triclinic NaPO3 (P-1)
functional: r²SCAN
√⟨u_a²⟩ of Na at 298 K: 0.116 Å
rms displacement of Na along the b axis at 298 K: 0.117 Å
root mean square atomic displacement (Na, ∥ c, 298 K): 0.123 Å
√⟨u_a²⟩ of P at 298 K: 0.077 Å
rms displacement of P along the b axis at 298 K: 0.090 Å
root mean square atomic displacement (P, ∥ c, 298 K): 0.090 Å

tetragonal AgAlSe2 (silver aluminum selenide) (P-4m2), 300 K
functional: r2SCAN+rVV10
κL along a: 1.7 W m-1 K-1
lattice thermal conductivity along the b axis: 1.7 W m-1 K-1
κ_lat (c axis): 0.79 W m-1 K-1